MACE-MPA-0 (machine-learned potential) gives ordered PbTe0.25S0.75 (Pm-3m, cubic) (remark: doubtful: the cell and its end members may not have kept one structure) a mixing energy relative to PbS and PbTe in the Fm-3m structure of 70.23 meV per atom.